At the ωB97X-D3(BJ) level, gaseous MgCp(OSiMe3)⁺ (doublet, rearranged, cation of: (cyclopentadienyl)(trimethylsiloxo)magnesium) shows a Hirshfeld charge q(Mg) of 0.62 e and a Hirshfeld spin density on Mg of 0.05.